Computed values

Compound; Space group; Method; Result
CdSiN2; I-42d; HSEsol; volume 11.5 Å³ per atom
Y2GeI2; P-3m1, #164; PBE; "density 4.65 g/cc; ΔE vs. competing phases -46 meV/atom; cohesive energy per atom 4.21 eV/atom"
Pb2CdGd2; P4/mbm, #127; r2SCAN; net magnetization 0.00 μ_B/atom
Rh3DyC; Pm-3m, #221; r2SCAN; ΔE_f -0.58 eV/atom
calcium fluoroberyllate; I41/amd, #141; HSE06; computed smallest valence-to-conduction band separation at the same k-point 10.37 eV
AlZnNaN2; P42/m, #84; r2SCANh; net magnetization 0.00 μ_B/atom
TiCrO3; P2/m, #10; r2SCAN+U; ΔE_f -2.71 eV/atom
Na4BeN2; R-3m; r2SCAN; volume 14.5 Å³ per atom
VScBO4; Pnma, #62; r2SCAN; "density 4.06 g/cc; ΔE vs. competing phases 112 meV/atom; cohesive energy per atom 6.65 eV/atom"
AlNi3C; Pm-3m, #221; r2SCAN; "density 6.84 g/cc; ΔE vs. competing phases 164 meV/atom; cohesive energy per atom 5.21 eV/atom; DOS at E_F 0.39 per eV per atom"
GaBi2O4Cl; P4mm, #99; a learned potential, on a structure that the potential relaxed and DFT didn't; "volume after relaxation with a machine-learning interatomic potential instead of DFT 21.96 Å³ per atom; formation energy from a machine-learning potential on its own relaxed structure without DFT relaxation -1.335 eV/atom; ML-potential decomposition energy (negative if stable, structure relaxed by the potential and not by DFT) 247 meV/atom"
2H delafossite CuYO2; -; DD-r2SCANH with spin-orbit coupling; smallest vertical gap relative to the band gap E_g, both from DD-r2SCANH 0.11 eV